Computed values

crystal & symmetry & system & method & remark & result \\
\hline
amorphous In2O3 & - & O atom (bonded to 4 In at 2.11 to 2.26 Å) (the lower in coupling of 2 such), defect-free, quenched sample 6 & r²SCAN with semicore states & such values missed their lab check; a learned potential made the glass & NQCC C_Q for ¹⁷O -1.82 MHz \\
Mo & Im-3m, #229 & cleavage fracture on a (100) plane decorated with Se_Mo substitutional defects, Se coverage 2.52 atoms nm⁻² or 1 per 4 primitive 1×1 cells, no net cell charge, cleavage through a 1.58 Å interlayer gap & RPBE on rescaled r²SCAN geometries & not checked against measurements; may be of another magnetic state & relaxed work of separation W$_{sep}$ (both surfaces combined) 4.80 J m-2 \\
alpha-Ge & - & P$_{Ge}$-Va$_{Ge}$, at the measured lattice, charge 0, spin 1/2, about Cs symmetry, nucleus: Ge with 3 Ge at 2.46 to 2.48 Å, with the most spin & HSE06 & probably depends on the cell's size; sensitive to the k-mesh; rough, as it's sensitive to the k-mesh; the isotropic part lacks core polarization & ⁷³Ge Fermi contact hyperfine interaction -176 MHz; ⁷³Ge dipolar hyperfine constant T (A∥ = a$_{iso}$ + 2T) -15.5 MHz \\
fluorinated (0001)-oriented alpha-phase Al$_2$O$_3$, fluorine areal density 10.2×10¹⁴ cm⁻² & - & ligand transfer F* + Sn(acac)2 → acac* + SnF(acac), which hands acac to a top Al atom (originally bonded to 2 O and 2 F), A = 1.37 nm² per surface cell & ωB97M-V//r²SCAN+rVV10 & not checked against measurements; the starting site has a lower form & reactant adsorption energy before reaction (negative means binding) -0.54 eV; ΔE (separated reactants → separated products) -1.43 eV; final-state energy before desorption, relative to the separated reactants -2.50 eV; desorption energy of the product molecule 1.07 eV \\
interstitial O near the interface of orthorhombic Hf0.5Zr0.5O2(100) on amorphous SiO2 & - & 3.0 Å into the orthorhombic Hf0.5Zr0.5O2 from interface 2, bonded to 1 Hf + 2 Zr at charge +1, bonded to 1 Hf + 2 Zr at charge -2 & HSE06 & one site in one model; a metastable level; the defect moves or rebonds away from this site; its depth differs with its charge; this method missed its lab check & (0/-1) charge transition level above the VBM of orthorhombic Hf$_{0.5}$Zr$_{0.5}$O$_2$ 3.06 eV; E$_{CBM}$(orthorhombic Hf$_{0.5}$Zr$_{0.5}$O$_2$) − ε(0/-1) 2.51 eV; thermodynamic transition level ε(0/-1) relative to the valence band maximum of amorphous SiO$_2$ 3.45 eV; trap level (0/-1) below E$_C$ of a-SiO$_2$ 4.03 eV; (-1/-2) charge transition level above the VBM of orthorhombic Hf$_{0.5}$Zr$_{0.5}$O$_2$ 1.76 eV; E$_{CBM}$(orthorhombic Hf$_{0.5}$Zr$_{0.5}$O$_2$) − ε(-1/-2) 3.80 eV \\
diamond cubic Si & - & Pt$_{Si}$-S$_{Si}$, charge 0, spin 1, about C3v symmetry, nucleus: Pt with 3 Si at 2.32 to 2.33 Å and 1 S at 2.42 Å, part of the defect and with the most spin & r²SCAN on HSE06 geometries & the ground state is unsure; sensitive to the k-mesh & net spin within the atom's Voronoi cell 0.444 electrons \\
atomic Si adsorbed on Si-terminated C54-TiSi2(111) precovered with 8.8 Si per nm² & - & 1.82 nm² cell & rev-vdW-DF2 & this method missed its lab check on clean surfaces; the surface itself rearranges; the search may have missed a lower arrangement of the layer; the clean surface's cell may differ in width & adsorption energy penalty vs. the clean surface (positive = weaker binding) -0.19 eV \\
substitutional F on the O site in amorphous Ga-Zn-O (Ga:Zn = 1:2) & - & O site, first coordination shell in the undefected structure: 2 Ga (1.83, 1.85 Å) + 1 Zn (1.99 Å) & DD-PBE0 & a learned potential made the glass; not checked against measurements; one site in one model; one of its charges may have a lower form; includes a lasting rearrangement of the glass & trap depth E$_c$ − E$_t$ (+/-) -0.08 eV \\
reaction in water of the OH⁻ anion with the silicon nitride model compound SiF$_3$-N(SiH$_3$)$_2$ to break the Si–N bond & - & 6 additional explicit water molecules, 1 M etchant, associative mechanism & LC-ωPBE-D3(BJ)/SMD//B3LYP-D4 & this method missed its lab check & complexation free energy at 25 °C (reactant complex minus separated reactants) 33.5 kJ/mol; free energy of intermediate 1 (adduct) at 25 °C with respect to the separated reactants -74.6 kJ/mol; G(INT2, adduct) − G(separated reactants) at 25 °C -37.5 kJ/mol; ΔG(separated reactants → TS3) at 25 °C with 3 H transfers in TS3 -5.7 kJ/mol; relative Gibbs energy of intermediate 3 (adduct, 25 °C, separated reactants = 0) -62.7 kJ/mol; Gibbs free energy of the product complex relative to the separated reactants at 25 °C -96.7 kJ/mol \\
Cu & Fm-3m, #225 & random distribution of Sb on the Cu sublattice, 12.0 defects per 100 lattice sites, static lattice, directionally averaged & r²SCAN + Kubo-Greenwood on PBEsol geometries & the lattice partly rebuilt itself on relaxing; a cell changed shape, which a film might not allow & residual (zero-temperature) resistivity 46.1 μΩ·cm; residual resistivity per unit defect concentration 3.8 μΩ cm per % of sites \\
Rh-on-Rh(100) thermal ALD with a cyclopentadienyl(butadiene)rhodium dose ahead of each O$_2$ dose & - & doses: 10 Pa for 2 s then 100 Pa for 10 s, with 5 s purges & a mean-field microkinetic model on RPBE//rev-vdW-DF2 (worse than guessing on published processes) & this model missed its lab check; the precursor already loosens a ligand as it lands; the model has no sink for the precursor's carbon, so any that stays limits growth; saturation is unsure, as dense layers rebuild the surface & lower bound of the atomic layer deposition temperature window, scanned over 50–400 °C 175 °C \\
amorphous In-Ga-Zn oxide (In:Ga:Zn = 4:1:1) & - & O atom (bonded to 3 In; 2.78 Å from the defect) at an O vacancy (charge +2; the missing O was bonded to 2 In and 1 Ga; nearest metals In at 2.3 Å, Ga at 2.6 Å, In at 2.8 Å, Zn at 3.0 Å and In at 3.8 Å) & LAK on r²SCAN geometries & such values missed their lab check; a learned potential made the glass & NQCC C_Q for ¹⁷O 5.09 MHz \\
monoclinic (P21/c) Hf0.5Zr0.5O2 with Mg on 6.25% of the cation sites and Ta on 12.5% of the cation sites & - & stress-free, one quasi-random Hf13Zr13Ta4Mg2O64 cell & r²SCAN+rVV10 & not checked against measurements & min(a$_{pc}$, b$_{pc}$, c$_{pc}$) 5.080 angstrom; intermediate pseudocubic lattice parameter 5.177 angstrom; length of the longest pseudocubic cell edge 5.257 angstrom \\
single aluminum adatom on aluminum (111) with zirconium on a quarter of the top-layer lattice sites & - & - & r²SCAN+rVV10 & the added element's arrangement is assumed & d$_{TS}$(ad–Al), shortest, lowest-barrier hop 2.55 angstrom; adatom height at the transition state of the easiest hop, relative to the clean surface's outermost atom 1.90 angstrom; adatom local spin magnetic moment, magnitude, by Hirshfeld analysis at the saddle of the minimum-barrier hop 0.00 μ_B \\
a Ge dangling bond (backed by three Ge) near the interface of GeO2 on Ge(001) & - & 0.9 Å into the Ge from interface 1, total charge 0, reaction: Ge-H + HCl → Ge-Cl + H2 & HISS & one path at one site in one model; not checked against measurements & E$_{rel}$ of the initial state (ref. charge-neutral passivated site alone and free HCl) 0.40 eV; relative energy of the transition structure (zero: neutral passivated defect alone + gaseous HCl) 2.29 eV; product-state energy referenced to the isolated neutral passivated defect and gaseous HCl 1.01 eV; reaction energy referenced to isolated reactants, with the products fully separated 0.28 eV \\
reactant complex of the gas-phase reaction Mo(MeCp)(CO)(NO) + Si(NH2)(OSiH3)3 → MoH(NHSi(OSiH3)3)(MeCp)(CO)(NO) & - & singlet; second reactant: a molecular model of an amino group on oxide; surface modeled: silicon oxynitride & PW6B95-D3(BJ)//ωB97X-D3(BJ) & not checked against measurements & ΔH_298 with respect to the isolated reactants -166.4 kJ/mol \\
the reaction RuCl4* → RuCl3* + Cl* on Al-terminated RuAl(100) precovered with 16.7 H per nm² & - & 1.07 nm² cell & harmonic transition-state theory on r²SCAN+rVV10//rev-vdW-DF2 & the same calculation in rev-vdW-DF2 missed its lab check on clean surfaces' barriers; the layer rearranges into a higher form than its reference, and a lower one may exist; it may split as it lands; may be too fast, as any rise to the separated fragments isn't counted; may be bound too weakly, as this method favours another spin & log10 of the rate constant of the forward reaction in s⁻¹ at 200 °C 2.9; log10 of the rate constant of the forward reaction in s⁻¹ at 300 °C 4.7; log10 of the rate constant of the forward reaction in s⁻¹ at 400 °C 5.9 \\
first intermediate in the aqueous cleavage of the Ge-Ge bond of GeH2-Ge on an edge of a ten-atom cage cut from germanium and capped with H, as on a (100) face (a cluster model of germanium) by water & - & 3 further explicit waters, in pure water, direct path with no adduct; at this point: with the bond broken and a new group on the center & B3LYP-D4/C-PCM & - & interatomic distance r(Ge-Ge) for the bond to the departing group 4.193 angstrom; new Ge–O bond length 1.855 angstrom; new bond–leaving group bond angle 49 deg \\
ordered Hf$_{0.5}$Zr$_{0.5}$O$_2$ & Cmmm, #65 & In$_{Zr}$ & r2SCAN & - & number of singly occupied orbitals in the +1 charge state 0.0 \\
the aqueous cleavage of the Sc-O bond of Sc(OH)2(H2O)-OSi(OH)3 (a cluster model of a silicate of Sc) by H2O2 (keeping its O-O bond) & - & 3 further explicit waters, etchant at 1 mol/L, a path on which the metal first binds the new group & PBE0-D3(BJ)/SMD//B3LYP-D4 & this method missed its lab check; includes the metal's uptake of water; the metal may hold too few waters; forms with a further bridge, which can be much lower, were left out & relative Gibbs energy of IM3 (bond unbroken, new non-aqua ligand on the metal center, separated reactants = 0, 25 °C) -16.9 kJ/mol; relative Gibbs energy of TS4 (Sc-O bond breaking, 25 °C, separated reactants set to zero) -8.3 kJ/mol; Gibbs free energy of the product complex relative to the separated reactants at 25 °C -28.6 kJ/mol \\
Si on C's site near the interface of SiO2 on 4H-SiC(11-20) & - & 3.8 Å into the 4H-SiC from interface 1, at a site bonded to 4 Si & HSE06 & one site in one model & net spin polarization N↑ − N↓ in charge state +2 2 μ_B; nearest-neighbor distance of the Si atom, to Si, charge state +2 2.174 angstrom; IAO partial charge on Si (charge state +2) 0.01 e; largest local magnetic moment by Hirshfeld analysis, on Si, charge state +2 0.44 μ_B \\
diffusion of Mg in the plane of the coincidence interface of Cu(111) with Si-terminated 3C-SiC(111) & - & commensurate 13:9 interface supercell, rotated 13.9°, SiC strained -1.4%/-1.4% & r2SCAN & this method missed its lab check; an idealized interface & activation energy for diffusion along [-101] (including any defect formation energy) 1.71 eV; activation energy for diffusion along [1-21] (including any defect formation energy) 1.71 eV; activation energy difference relative to bulk diffusion, along the easiest direction -0.08 eV; difference between grain-boundary and bulk activation energies plus segregation energy (lowest-barrier direction) -0.34 eV \\
bare Co(0001) surface & - & surface Co atom (bonded to H and 9 Co, and to Si of the adsorbate; 0.1 Å above the adsorbate-free surface's top heavy atom; one of 6 alike) beside intact adsorbed trisilylamine, θ = 1.19 nm⁻² & RPBE ΔSCF on r²SCAN+rVV10 geometries & its lab check passed, but had no case like this; at best metastable, as a reacted form is lower; about the mean of a spin-split line & Co 2p3/2 binding energy shift relative to the substrate peak 0.03 eV \\
As substituting for Se in freestanding pentagonal-structured monolayer PdSe$_2$ & - & - & HSE06 & a hybrid suits the metal reservoir poorly; a lower bound, as the guest's own compounds aren't counted; not checked against measurements & formation energy of the neutral defect (Se-rich, As from solid As) 0.77 eV; formation energy of the neutral defect (Pd-rich, As from solid As) 0.12 eV \\
oxygen vacancy near the a-HfO$_2$/a-Al$_2$O$_3$ interface & - & a-HfO$_2$, 4.1 Å from interface 1, 3-Hf-bonded site, E$_F$ at a-HfO$_2$ VBM, chemical potential from the O$_2$ molecule & r2SCAN & one site in one model; not checked against measurements & formation energy of the defect with charge q = +1 4.31 eV; formation energy of the defect with charge q = 0 7.10 eV; formation energy of the defect with charge q = -1 11.22 eV; formation energy of the defect with charge q = -2 15.53 eV \\
non-crystalline In-Ga oxide of metal composition In:Ga = 1:1 & - & O atom (of a hydroxyl; neighbours Ga at 1.87 Å (which has 4 O), Ga at 1.88 Å (4 O); H at 1.014 Å; 1.01 Å from the defect) at interstitial H (charge +1; as a hydroxyl; nearest metals Ga at 2.3 Å, Ga at 2.4 Å, Ga at 2.7 Å, Ga at 2.8 Å and In at 2.9 Å), convolved with a 1 eV broadening function, energies calibrated on the observed peak of ZnO & LAK with a full core hole on r²SCAN geometries & not checked against measurements; a learned potential made the glass & height of the only peak in the O K-edge absorption cross-section 1.76 Mb \\
amorphous In-Ga oxide (In:Ga = 2:1) & - & Ga atom (bonded to 4 O at 1.83 to 1.90 Å), defect-free, quenched sample 3 & r²SCAN with semicore states & such values missed their lab check; a learned potential made the glass & nuclear quadrupole coupling constant C_Q of ⁷¹Ga -19.0 MHz \\
hexagonal La$_2$O$_3$(0001), initially bare, with 1.7 O per nm² each replaced by 2 Br & - & removal of one surface atom as LaBr3(g), A = 1.20 nm² per surface cell & RPBE//r²SCAN+rVV10 & not checked against measurements; an upper bound & E$_{rem}$, lowest value among the sites found, any ligands sourced from the surface 3.53 eV \\
BN & F-43m, #216 & Fe$_{B}$, charge -1, spin 2, about D2d symmetry, nucleus: N with 4 B at 1.56 to 1.59 Å, 3.0 Å from the atom with the most spin, mean of 8 alike & HSE06 & - & smallest-magnitude principal value of the ¹⁴N hyperfine tensor 0.12 MHz; ¹⁴N principal hyperfine coupling constant (middle by magnitude) 0.17 MHz; principal ¹⁴N hyperfine coupling constant of largest magnitude 0.78 MHz; part of the ¹⁴N hyperfine constant a$_{iso}$ due to core-electron spin polarization -0.06 MHz \\
pristine Ru(0001) & - & band of the symmetric W-C stretch of C bonded to O and W (one mode per cell) at the reacting site after the step W(CO)6 → W(CO)5* + CO*, A$_{cell}$ = 1.0 nm² & r²SCAN+rVV10 & the product may have lower forms & mean length of the bonds involved in the stretch 2.028 angstrom; longitudinal Cartesian force constant between the bonded atoms 9.0 eV/Å²; relative contribution of the named vibration to the band 66 % \\
θ-TaN(0001), with a full layer of NH in the places of the next N & - & reaction N-H* + Ta(NtBu)(NEtMe)3 → N-Ta(NtBu)(NEtMe)2* + HNEtMe (first ligand exchange), lateral cell area of 0.89 nm² & RPBE//r²SCAN+rVV10 & r2SCAN+rVV10 missed its lab check on barriers; a higher saddle may lie on the way; crowded by its periodic images; its electronic state is in doubt & transition-state energy relative to the adsorbed state 2.74 eV; apparent activation energy (TS relative to the separated reactants) 3.60 eV; reverse barrier height with respect to the products in their adsorbed state 0.27 eV \\
hydroxyl-covered m-ZrO$_2$(-111) bearing 4.5 bridging OH/nm² & - & ordered monolayer of the silanetriol C6H8O3Si (O-H* + R-Si(OH)3 → O-Si(OH)2R* + H2O, R = phenyl) & BEEF-vdW on rev-vdW-DF2 geometries & not checked against measurements; the silanes aren't cross-linked; a small difference, which magnifies errors; at one density or more, includes a rearrangement of the surface; at one density or more, protons moved, so the layer isn't quite the equation's product & differential reaction energy per molecule from 2.25 to 4.51 molecules/nm² (negative = favorable) -0.3 eV \\